According to DFT-PBEsol, Sn3Ge2C (I-4m2) has a bulk modulus of 67 GPa. According to PET-MAD-S 1.6 (machine-learned potential), monoclinic Li2Al2SeTe3 (C2) has a volume of 28.3 Å³/atom.